amorphous multicomponent oxide with In, Ga and Zn cations in a mole ratio of 2:1:1, O atom (bonded to 1 In, 1 Ga and 1 Zn; 2.76 Å from the defect) at an O vacancy holding two H (charge 0; as two H on metals; the missing O was bonded to 2 In and 2 Zn; nearest metals Zn at 2.0 Å, In at 2.1 Å, In at 2.2 Å, Zn at 2.5 Å and Zn at 3.4 Å); r2SCAN (remark: such values missed their lab check; a learned potential made the glass); nuclear quadrupole coupling constant C_Q of ¹⁷O 4.34 MHz; electric field gradient asymmetry parameter 0.46
non-crystalline InGaZnO4 formed by cooling at 270 kelvin per picosecond, O atom (bonded to 2 In and 2 Ga; 2.82 Å from the defect) at interstitial H (charge -1; as a hydroxyl; nearest metals In at 2.6 Å, In at 2.7 Å, Ga at 2.8 Å, In at 2.8 Å and In at 3.0 Å); r2SCAN (remark: such values missed their lab check; a learned potential made the glass; metals trap two of the electrons, and in HSE06 such forms are almost never as stable as charge +1; includes a lasting rearrangement of the glass); nuclear quadrupole coupling constant C_Q of ¹⁷O 4.66 MHz; electric field gradient asymmetry parameter 0.17
amorphous-phase Ga2O3, O atom (bonded to 3 Ga at 1.82 to 2.28 Å), non-defective cell, melt-quench realization 3; r2SCAN (remark: such values missed their lab check; a learned potential made the glass); nuclear quadrupole coupling constant C_Q of ¹⁷O 4.92 MHz; electric field gradient asymmetry parameter 0.60
amorphous In-Ga-Zn oxide (In:Ga:Zn = 4:1:1), O atom (bonded to 3 In; 3.93 Å from the defect) at interstitial H (charge +1; as a hydroxyl; nearest metals In at 2.7 Å, In at 2.7 Å, In at 2.8 Å, In at 3.0 Å and In at 3.1 Å); HSE06 on r²SCAN geometries (remark: such values missed their lab check; a learned potential made the glass; the structure isn't a minimum in HSE06; includes a lasting rearrangement of the glass); nuclear quadrupole coupling constant C_Q of ¹⁷O 5.78 MHz